r2SCAN+rVV10 gives Y2GeS4 (Fd-3m) a magnetic moment of 0.0 μB per atom. r2SCAN+rVV10 gives NaZn5S5I (Pca21) a magnetic moment of 0.0 μB per atom. r2SCAN+rVV10 gives the (010) surface of Mg10P4N13F (Cm) (remark: from the mean of two faces 1.4 eV apart) an ionization energy (IE) calculated with a semilocal XC functional of 4.33 eV and an E_vac − E_CBM (semilocal DFT) of 1.16 eV. DFT-r2SCAN gives the (100) surface of V2CuO6 (I-42d) an E_surf of 0.3 J/m². DFT-r2SCAN gives the (210) surface of Ge5S6 (F-43m) (remark: perhaps lowered by a distortion) an E_surf of 0.5 J/m². DFT-r2SCAN gives the (111) surface of VZrGe (P4/nmm) a work function φ of 4.3 eV. DFT-r2SCAN predicts that TaHf2C2Te (P6_3/mmc) has a volume of 15 Å³ per atom. the study of doping limits (r2SCAN, against HSE06's band edges) gives SnBeAs2 (Pna2_1) a p-type Fermi level limit above E_v of -0.57 eV and a CBM energy minus n-type Fermi-level pinning energy of 0.01 eV. HSE06 with spin-orbit coupling gives Bi2PbS4 (R-3m) a computed energy gap of 0.9 eV. DFT-r2SCAN predicts that BeY2S4 (Pnma) has an incompressibility of 73 GPa. DFT-r2SCAN predicts that MoVN3 (Cmcm) has an enthalpy of formation of -0.6 eV/atom. DFT-r2SCAN predicts that NaGaSi2O6 (Pbcn) has a magnetic moment of 0.0 μB per atom. DFT-r2SCAN gives TaHfB4 (Cmcm) an enthalpy of formation of -0.9 eV/atom. r2SCAN+rVV10 predicts that SnS2 (Fd-3m) has a volumetric mass density of 4.36 g/cm3, an energy relative to competing phases of -84 meV atom⁻¹ and a cohesion energy of 3.73 eV/atom. Experiment gives SnS2 (P-3m1) a cohesive energy of 3.49 eV per atom (heats of formation). Experiment gives SnS2 (hexagonal, P-3m1) a density of 4.51 g/cm³. DFT-r2SCAN predicts that the (201) surface of Hf2NbSi2 (P4/mbm) has a work function φ of 4.3 eV. DFT-r2SCAN predicts that the (201) surface of In31Rb (I4/mmm) has an E_surf of 0.3 J/m².